First-principles data

Within r2SCAN, NaTbO2 [I41/amd] is found to have an electron density of states mass of 0.41 m_e, an effective density of conduction states at 300 K of 6.7e+18 per cm³, a distance to the next conduction band of 0.06 eV, a hole mass of 0.94 m_e, a hole density of states mass of 7.9 m_e and an effective density of valence states at 300 K of 5.6e+20 per cm³. Ga2O3 [Ia-3] was studied in r2SCAN, where its electron density of states mass equals 0.26 m_e, its effective density of conduction states at 300 K equals 3.3e+18 per cm³, its distance to the next conduction band equals 3.92 eV, its hole mass equals 3.1 m_e, its hole density of states mass equals 13 m_e and its effective density of valence states at 300 K equals 1.2e+21 per cm³. Tl2GdP2S7 [C2/m] was studied in r²SCAN+rVV10, where its electron density of states mass equals 1.4 m_e, its effective density of conduction states at 300 K equals 4.1e+19 per cm³, its distance to the next conduction band of its spin equals 0.10 eV, its distance to the conduction bottom of the other spin equals 0.04 eV, its hole mass equals 1.3 m_e and its hole density of states mass equals 1.8 m_e. Rb2NaI3 [Immm] was studied in r²SCAN+rVV10, where its electron density of states mass equals 0.33 m_e, its effective density of conduction states at 300 K equals 4.7e+18 per cm³, its distance to the next conduction band equals 1.47 eV, its hole mass equals 2.3 m_e, its hole density of states mass equals 2.5 m_e and its effective density of valence states at 300 K equals 1e+20 per cm³. Within r²SCAN+U, Ac2ZnCoO6 [Fm-3m] is found to have an electron density of states mass of 0.67 m_e, an effective density of conduction states at 300 K of 1.4e+19 per cm³, a distance to the next conduction band of its spin of 0.51 eV, a hole mass of 1.1 m_e, a hole density of states mass of 6.2 m_e and an effective density of valence states at 300 K of 3.9e+20 per cm³. CePuO5 [C2/c] was studied in r2SCAN, where its electron density of states mass equals 13 m_e, its effective density of conduction states at 300 K equals 1.2e+21 per cm³, its distance to the next conduction band of its spin equals 0.00 eV, its distance to the conduction bottom of the other spin equals 0.30 eV, its hole mass equals 3.8 m_e and its hole density of states mass equals 2.4 m_e. Na3PmDy2Te6 [C2/m] was studied in r²SCAN+rVV10, where its electron density of states mass equals 1.2 m_e, its effective density of conduction states at 300 K equals 3.4e+19 per cm³, its distance to the next conduction band equals 0.30 eV, its hole mass equals 0.53 m_e, its hole density of states mass equals 1.0 m_e and its effective density of valence states at 300 K equals 2.7e+19 per cm³. K3Ba2PaS6 [C2/m] was studied in r²SCAN+rVV10, where its electron density of states mass equals 19 m_e, its effective density of conduction states at 300 K equals 2.2e+21 per cm³, its distance to the next conduction band equals 0.16 eV, its hole mass equals 2.5 m_e, its hole density of states mass equals 5.5 m_e and its effective density of valence states at 300 K equals 3.3e+20 per cm³. K5CaTaP4 [Cc] was studied in r²SCAN+rVV10, where its electron density of states mass equals 3.6 m_e, its effective density of conduction states at 300 K equals 1.7e+20 per cm³, its distance to the next conduction band equals 0.28 eV, its hole mass equals 5.3 m_e, its hole density of states mass equals 6.6 m_e and its effective density of valence states at 300 K equals 4.3e+20 per cm³. Within r²SCAN+rVV10, SnSe2 [I-42d] is found to have an electron density of states mass of 0.22 m_e, an effective density of conduction states at 300 K of 2.6e+18 per cm³, a distance to the next conduction band of 0.70 eV, a hole mass of 0.83 m_e, a hole density of states mass of 0.93 m_e and an effective density of valence states at 300 K of 2.2e+19 per cm³. C6H9FO4 [P212121] was studied in r²SCAN+rVV10, where its electron density of states mass equals 9.9 m_e, its effective density of conduction states at 300 K equals 7.8e+20 per cm³, its distance to the next conduction band equals 0.00 eV, its hole mass equals 9.2 m_e, its hole density of states mass equals 7.3 m_e and its effective density of valence states at 300 K equals 5e+20 per cm³. Na3Nd2DySe6 [C2/m] was studied in r²SCAN+rVV10, where its electron density of states mass equals 1.3 m_e, its effective density of conduction states at 300 K equals 3.5e+19 per cm³, its distance to the next conduction band equals 0.36 eV, its hole mass equals 1.0 m_e, its hole density of states mass equals 2.2 m_e and its effective density of valence states at 300 K equals 8.4e+19 per cm³. Li4YOsO6 [C2] was studied in r2SCAN, where its electron density of states mass equals 11 m_e, its effective density of conduction states at 300 K equals 9.5e+20 per cm³, its distance to the next conduction band of its spin equals 0.02 eV, its hole mass equals 7.9 m_e, its hole density of states mass equals 6.4 m_e and its effective density of valence states at 300 K equals 4e+20 per cm³. Tb(CH3ON)2(HCO2)3 [C2] was studied in r2SCAN, where its electron density of states mass equals 10 m_e, its effective density of conduction states at 300 K equals 8.3e+20 per cm³, its distance to the next conduction band equals 0.06 eV, its hole mass equals 5.7 m_e, its hole density of states mass equals 5.8 m_e and its effective density of valence states at 300 K equals 3.5e+20 per cm³. Within r²SCAN+rVV10, Rb2AgRhCl6 [Fm-3m] is found to have an electron density of states mass of 0.98 m_e, an effective density of conduction states at 300 K of 2.4e+19 per cm³, a distance to the next conduction band of 1.76 eV, a hole mass of 3.2 m_e, a hole density of states mass of 13 m_e and an effective density of valence states at 300 K of 1.2e+21 per cm³. Cs3Hg2MnCl9 [R-3m] was studied in r²SCAN+U+rVV10, where its electron density of states mass equals 0.48 m_e, its effective density of conduction states at 300 K equals 8.4e+18 per cm³, its distance to the next conduction band of its spin equals 1.16 eV, its hole mass equals 2.5 m_e, its hole density of states mass equals 3.4 m_e and its effective density of valence states at 300 K equals 1.6e+20 per cm³.